formula  symmetry  theory  result
FrBr4  P21/c, No. 14  r2SCAN+rVV10  mean net atomic charge of Fr from Bader analysis 0.86 e; mean net atomic charge of Br from Bader analysis -0.22 e
MnSiTe3  R-3, No. 148  r2SCAN+rVV10  mean net atomic charge of Mn from Bader analysis 0.96 e; mean net atomic charge of Si from Bader analysis 0.67 e; mean net atomic charge of Te from Bader analysis -0.54 e